Calculated properties

| Crystal | Symmetry | Method | Result |
|---|---|---|---|
| K3La2ThS6 | C2/m | r²SCAN+rVV10 | mean Bader atomic volume of potassium 21.0 Å^3; mean Bader atomic volume of lanthanum 21.9 Å^3; mean Bader atomic volume of thorium 22.2 Å^3; mean Bader atomic volume of sulfur 34.3 Å^3 |
| ScPuF6 | Fm-3m | r²SCAN+U | mean Bader atomic volume of scandium 8.2 Å^3; mean Bader atomic volume of plutonium 19.7 Å^3; mean Bader atomic volume of fluorine 17.6 Å^3 |
| AuSn2Bi | Cmcm | r²SCAN+rVV10 | mean Bader atomic volume of gold 24.5 Å^3; mean Bader atomic volume of tin 24.7 Å^3; mean Bader atomic volume of bismuth 36.1 Å^3 |
| Ag₅AuSe₄ | C2/m, monoclinic | r²SCAN | mean Bader atomic volume of silver 19.1 Å^3; mean Bader atomic volume of gold 21.3 Å^3; mean Bader atomic volume of selenium 24.4 Å^3 |
| Au₈Ga | I4/mmm, tetragonal | r²SCAN | mean Bader atomic volume of gold 17.9 Å^3; mean Bader atomic volume of gallium 12.7 Å^3 |
| AuCu₄Pt | Pmmm, orthorhombic | r²SCAN | mean Bader atomic volume of platinum 17.4 Å^3; mean Bader atomic volume of copper 11.0 Å^3; mean Bader atomic volume of gold 17.9 Å^3 |
| Ba6PtAs2 | C2/m | r²SCAN+rVV10 | mean Bader atomic volume of barium 50.6 Å^3; mean Bader atomic volume of platinum 48.0 Å^3; mean Bader atomic volume of arsenic 48.2 Å^3 |
| Ga₄Pd₂Sr | Pnma, orthorhombic | r²SCAN | mean Bader atomic volume of strontium 19.4 Å^3; mean Bader atomic volume of palladium 22.2 Å^3; mean Bader atomic volume of gallium 17.5 Å^3 |